First-principles data

According to HISS + transition-state theory with a kT/h prefactor, a Ge dangling bond (backed by two Ge and one O) near the interface of HfO2 on Ge(001) (0.4 Å into the Ge from interface 2, the lower (001) face of Ge against HfO2, total charge -1, reaction: Ge-H + H in a bond of the channel → bare Ge + H2) (remark: one path at one site in one model; the bonds that change differ from those named; may include a change elsewhere in the stack; the reactants have a lower arrangement; not checked against measurements) has an order of magnitude, log10(k/s⁻¹), of the forward rate with zero-point vibrational energy correction at 125 °C of 2.5 and an order of magnitude, log10(k/s⁻¹), of the forward rate with zero-point vibrational energy correction at 400 °C of 7.0.
At the transition-state theory on rev-vdW-DF2//r2SCAN+rVV10 level, the ligand transfer F* + SiCl4 → Cl* + SiFCl3, which hands Cl to a top Li atom (originally bonded to 5 F) on (100) facet of LiF (1.18 nm^2 surface supercell) (remark: r2SCAN+rVV10 missed its lab check on barriers; a higher saddle may lie on the way; a lower path may exist; the saddle covers only a later part of the step) shows a log10 r (r in s⁻¹ per free site) from the gas phase at 1 Torr, 150 °C of -7.9, a log10 r (r in s⁻¹ per free site) from the gas phase at 1 Torr, 250 °C of -6.2, a log10 r (r in s⁻¹ per free site) from the gas phase at 1 Torr, 350 °C of -4.9, a log10 k (k in s⁻¹) at 150 °C, starting from the adsorbed state of 0.0, a log10 k (k in s⁻¹) at 250 °C, starting from the adsorbed state of 2.3 and a log10 k (k in s⁻¹) at 350 °C, starting from the adsorbed state of 3.8.
According to DFT (r2SCAN), an O atom (bonded to 1 In and 3 Zn; to 1 In and 2 Zn without the defect; 2.78 Å from the defect) at interstitial H (charge -1; as a hydroxyl; nearest metals Ga at 2.5 Å, Zn at 2.6 Å, Zn at 2.6 Å, Zn at 2.9 Å and Ga at 2.9 Å) in amorphous In-Ga-Zn oxide (In:Ga:Zn = 1:1:4) (remark: such values missed their lab check; a learned potential made the glass; it may ionize in a larger cell; metals trap two of the electrons, and in HSE06 such forms are almost never as stable as charge +1) has a C_Q (e²qQ/h) of ¹⁷O of -1.90 MHz and an asymmetry η_Q of the quadrupole coupling tensor of 0.81.
According to r2SCAN ΔSCF on r2SCAN+rVV10 geometries, an O atom (bonded to C; one of 2 alike) of intact adsorbed Mo(CO)6 on bare AlN(10-10) (coverage 1.08 per nm²) (remark: not checked against measurements; a bond of the surface opens) has a ΔE_B(O 1s) vs. O bonded to C in gas-phase molybdenum hexacarbonyl of -2.63 eV, an initial-state part of the O 1s shift (relative to O bonded to C in gaseous hexacarbonylmolybdenum) of -1.40 eV and a final-state (screening) part of the O 1s shift (relative to O bonded to C in gaseous hexacarbonylmolybdenum) of -1.23 eV.